Computed values

Compound	Space group	Case	Method	Remark	Result
CaZn3O4	Amm2	-	SevenNet-l3i5 (machine-learned potential)	-	volume 14.3 A^3/atom
Hg2AsCl	P3m1	same cell size and shape as Cd2AsCl	DFT-PBE	without LO-TO splitting	highest Γ-point phonon frequency 185 cm^-1
BiSbSe2Te	-	freestanding sheet	PBE0@PBE	-	E_vac − E_CBM 4.34 eV
HfTiV2O8 (hafnium titanium vanadium oxide)	C222	-	DFT-PBEsol	-	volume 11.6 A^3/atom
Fe2ZrSi2 (iron zirconium silicide)	I4/mmm	-1.2% equibiaxial strain in (001)	DFT-PBE	-	density of states within about 0.2 eV of the Fermi energy 0.860 states/eV per atom; energy difference ΔE with respect to the unstrained lattice 3.298 meV per atom; mean in-plane stress (negative in compression) -3.133 GPa
MgAg2 intermetallic	Cmcm	P = 12 GPa	WC	doubtful: it relaxed to a cell whose proportions differ from the given one's by over 8%	volume 15.6 A^3/atom
Ru2CuP2I2	F-43m	-1% axial strain in the [111] direction	DFT-PBEsol	-	calculated band gap Eg 0.00 eV
Pb2HfTiO6 (lead hafnium titanium oxide)	Pmm2	-	vdW-DF	doubtful	harmonic mean of the directional hole effective masses 0.600 m_0
In3P2As	P3m1	+2% equibiaxial strain in (0001)	DFT (LDA)	-	perpendicular strain ε⊥ along the (0001) normal -1.093 %
CsNaMgSe2 (cesium sodium magnesium selenide)	P-4m2	-	DFT (LDA)	-	volume 30.5 A^3/atom
AlGa2P2Sb	P3m1	-	DFT-PBEsol	-	formation energy from the elements -0.28 eV per atom
ZnSnO3	R3c	-3.6% biaxial strain in the (0001) plane	TASK	-	harmonic mean of the directional hole effective masses 1.684 m_0